MACE-MPA-0 (machine-learned potential) run on In4GaPAs4 (I-4m2, No. 119) finished: lowest Γ-point phonon frequency excluding acoustic modes (imaginary reported as negative) = 46.53 cm⁻¹
PBE run on Ga2Al3P2As3 (Imm2), (100) surface, 6.0 Å film finished: surface energy σ = 0.77 J m⁻²
r2SCAN run on (010)-oriented ordered Ta0.5Nb0.5P surface (Imm2, No. 44), 10.0 Å slab finished: average nearest-neighbor distance = 2.468 angstrom, slab thickness d between the centres of the outermost atoms = 8.439 angstrom, shortest interatomic contact = 2.369 angstrom
PBE run on RuIr3O8 (Cmmm) finished: near-Fermi-level density of states (DOS, window half-width ≈ 0.4 eV) = 0.493 states/eV per atom
r2SCAN+rVV10 run on GeBi2Te4, bromine incorporated on the tellurium sublattice (Br_Te) (next to 6 Bi) in a sheet, 6.25% Br-doped, at an in-plane biaxial strain of +3% (remark: doubtful) finished: work function Φ = 4.32 eV
PBE run on MoSn3S8 (R-3m), Br substituting for S (next to 3 Sn), 12.5% Br finished: near-Fermi-level density of states (DOS, window half-width ≈ 0.4 eV) = 0.348 states/eV per atom
PBE run on (11-20)-oriented In2Ga2AlAs5 surface (R3m, No. 160), 8.4 Å slab finished: average nearest-neighbor distance = 2.524 angstrom, slab thickness d between the centres of the outermost atoms = 7.269 angstrom, shortest interatomic contact = 2.453 angstrom
RPBE run on (11-20)-oriented InBP2 surface (R3m, No. 160), 5.5 Å slab finished: CBM depth below vacuum = 3.98 eV
LDA run on LiBiO3 (lithium bismuthate) (R-3c, No. 167), (11-20)-oriented surface, 5.4 Å slab finished: ionization energy = 7.06 eV
LDA run on karrooite (MgTi2O5) (Cmcm), (001) surface, 9.9 Å film finished: average nearest-neighbor distance = 1.830 angstrom, slab thickness d between the centres of the outermost atoms = 8.842 angstrom, shortest interatomic contact = 1.674 angstrom
rev-vdW-DF2 run on alpha-argentic fluoride, 2D sheet, layer number N = 1 finished: work function Φ = 7.38 eV
PBEsol run on beta-Ti3Au, platinum incorporated on the gold sublattice (Pt_Au), site fraction 1/8 finished: near-Fermi-level density of states (DOS, window half-width ≈ 0.4 eV) = 1.100 states/eV per atom
r2SCAN run on HgZn3S4 (P3m1), Au substituting for Zn (site 5 of 6), 5.56% Au finished: a-axis length = 3.880 angstrom, unit cell dimension c = 25.91 angstrom, ⟨d⟩ from the doped site to its 4 NNs = 2.475 angstrom, volumetric strain based on volume per atom = 0.313 %
PET-OMat-S (machine-learned potential) run on HfTaCN (R3m, No. 160), neutral carbon-on-nitrogen antisite (C_N), 28-atom supercell, referenced to the pure elements finished: defect formation enthalpy ΔHf = 1.11 eV
PW91 run on (100)-oriented Ge2Si surface (Pmn21, No. 31), 4.0 Å layer with hydrogen surface passivation finished: calculated bandgap energy = 2.15 eV
PBE run on (010)-oriented CoPd2Ni3 surface (Amm2, No. 38), 7.5 Å slab finished: near-Fermi-level density of states (DOS, window half-width ≈ 0.2 eV) = 1.504 states/eV per atom, spin polarization near EF = -81.89 %, maximum spin magnetic moment on a single atom = 2.050 μB
PBEsol run on LaPt3Ga2 (P6/mmm, No. 191), aluminum incorporated on the gallium sublattice (Al_Ga), doped with 8.33% aluminum (remark: doubtful) finished: near-Fermi-level density of states (DOS, window half-width ≈ 0.4 eV) = 0.393 states/eV per atom
r2SCAN+rVV10 run on PbCdSeTe (R3m), (11-20) surface, 8.5 Å film finished: ionization energy = 4.99 eV
PBE run on Co3O4 (cobaltosic oxide) (Fd-3m, No. 227), neutral vacancy on the cobalt sublattice (V_Co) (6-fold site), simulation box of 28 atoms (remark: doubtful) finished: net spin magnetization integrated over the cell = 0.287 μB, maximum spin magnetic moment on a single atom = 2.396 μB
PBEsol run on (001)-oriented Mo4GaSe8 surface (F-43m, No. 216), 15.2 Å slab finished: surface energy σ = 0.45 J m⁻²
PBE run on (10-10)-oriented TiMoN2 surface (P-3m1, No. 164), 9.8 Å slab (remark: doubtful: it includes the strain energy of another functional's geometry) finished: surface energy σ = 1.90 J m⁻²
r2SCAN run on (111)-oriented face-centered cubic elemental tin surface, 8.2 Å slab finished: average nearest-neighbor distance = 3.148 angstrom, slab thickness d between the centres of the outermost atoms = 4.938 angstrom, shortest interatomic contact = 3.148 angstrom
LDA run on 2H-molybdenum(IV) telluride (P63/mmc, No. 194), 2D sheet, layer number N = 1 finished: formation energy per atom = -0.24 eV/atom
AM05 run on (100)-oriented FeCoPd surface (I4mm, No. 107), 5.6 Å slab finished: near-Fermi-level density of states (DOS, window half-width ≈ 0.2 eV) = 0.856 states/eV per atom, spin polarization near EF = -58.03 %, maximum spin magnetic moment on a single atom = 3.112 μB
PBEsol run on L12 TiPd3 (Pm-3m), neutral Ti-on-Pd antisite, 32-atom cell, Ti-rich finished: defect formation enthalpy ΔHf = 0.03 eV
PBEsol run on ZrO2 (zirconium(IV) oxide), thin film exposing the (100) face, thickness ~8 Å, Se replacing the outermost O atoms (remark: doubtful: the cells may differ in a second way, such as a distortion that only some of them made, so their differences needn't come from the stated change) finished: calculated bandgap energy = 1.83 eV
PBEsol run on In2Bi (P-6m2, No. 187), neutral bismuth-on-indium antisite (Bi_In) (14-fold site), simulation box of 27 atoms finished: mean radial shift ⟨Δr⟩ of the defect's first neighbours (negative if inward) = -0.002 angstrom, maximum host-atom displacement = 0.033 angstrom
PBE run on Ga6PAs3Sb2 (Pmm2), Sn substituting for Ga (site 5 of 6), 8.33% Sn finished: calculated gap between the highest occupied and lowest unoccupied levels = 0.000 eV
PBE run on ordered W0.75Mo0.25 (Cmmm, No. 65), chromium incorporated on the molybdenum sublattice (Cr_Mo), doped with 25% chromium finished: near-Fermi-level density of states (DOS, window half-width ≈ 0.4 eV) = 0.537 states/eV per atom
PBE run on YScAlN3 (P3m1, No. 156), neutral vacancy on the aluminum sublattice (V_Al), simulation box of 24 atoms finished: mean radial shift ⟨Δr⟩ of the defect's first neighbours (negative if inward) = 0.143 angstrom, maximum host-atom displacement = 0.161 angstrom
vdW-DF-cx run on O3-NaCoO2 (R-3m), Cl substituting for O, 12.5% Cl (remark: doubtful: the run may have ended in a false, metastable or unconverged electronic or spin state) finished: net spin magnetization integrated over the cell = 10.95 μB, maximum spin magnetic moment on a single atom = 2.692 μB
LDA run on ferrite (elemental iron), substitutional silver (Ag_Fe), site fraction 1/32 finished: near-Fermi-level density of states (DOS, window half-width ≈ 0.4 eV) = 1.106 states/eV per atom, spin polarization near EF = 19.72 %, maximum spin magnetic moment on a single atom = 2.239 μB